Calculated properties

formula, symmetry, observed, method, K0 [GPa]
Sr3Zn6As2PSb3, "P31m, no. 157", -, PET-OMAD-S (machine-learned potential), 53
RhMnS4, "P21/c, no. 14", -, PET-OMat-S (machine-learned potential), 157
Bi7Si, "Pm-3m, no. 221", -, PET-OMat-S (machine-learned potential), 44
Pb4SnSeTe4, "R3m, no. 160", -, PET-OMAD-S (machine-learned potential), 42
InGa2Al2As5, "R3m, no. 160", -, DFT-PBEsol, 66
Y2ScInN4, "R-3m, no. 166", -, DFT-PBEsol, 181
In2PSb, R3m, -, SevenNet-0 (machine-learned potential), 38
Ni3In2Bi2, "C2/m, no. 12", -, PET-OMat-S (machine-learned potential), 84
FeCo3Pd2, "P3m1, no. 156", -, PET-OMat-S (machine-learned potential), 157
fcc thorium, -, bulk modulus = 58.1 GPa (0 K), DFT-r2SCAN, 55
FeCoB, "Pbcm, no. 57", -, MACE-MPA-0 (machine-learned potential), 234
Sb6Se2Te7, "C2/m, no. 12", -, PET-OMat-S+D3(BJ) (machine-learned potential), 33